With r2SCAN+rVV10, we obtain for BaCu3Te3 in P6_3/m a volume of 27.6 Å³/atom.

Calculations on Gd2Bi2Ti3O12 in Pc with r2SCAN+U yield a largest atomic moment of 6.86 μB, a magnetisation of 0.00 T and a lead of parallel spins over the best other order of -1 meV per magnetic atom.

With r2SCAN, we obtain for the ThNi2Si2 (112) surface in I4/mmm (NM calculation) a surface energy of 1.76 J/m2.

With r2SCAN, we obtain for Pd5CuCd3 in I4mm a formation energy of -0.35 eV/atom.

With r2SCAN, we obtain for the Al3Te5 (001) surface in Pnnm a surface energy of 0.31 J/m2.

Calculations on Ir2S3 in Pbcn with r2SCAN yield a theoretical band gap of 1.08 eV.

With r2SCAN, we obtain for half-Heusler MnNiSb a density of 7.65 g/cm³, an energy above competing phases of -120 meV/atom, a cohesive energy of 3.86 eV/atom and a states at Fermi level of 0.29 per eV per atom. When it is measured, the density is 7530 kg/m³ (C1_b half-Heusler).

Calculations on the (210) surface of Zn2SiO4-III in Pnma with r2SCAN yield an ionization energy of 7.30 eV.

With r2SCAN, we obtain for Lu4In2O9 in P-3c1 an electronic permittivity by r2SCAN of 4.11.

Calculations on NaHg3 in P6/mmm (NM calculation) with r2SCAN yield a density of 10.48 g/cm³, a cohesive energy of 0.82 eV/atom and a states at Fermi level of 0.43 per eV per atom.

Calculations on SrIn2AsP in P2_1/m with G0W0 from r2SCAN, with spin-orbit coupling where it matters, at 300 K yield a density-of-states mass of the holes by G0W0 of 0.86 mₑ.

Calculations on AgZn2AlSe4 in I-42m with HSE06 yield a theoretical band gap of 2.21 eV.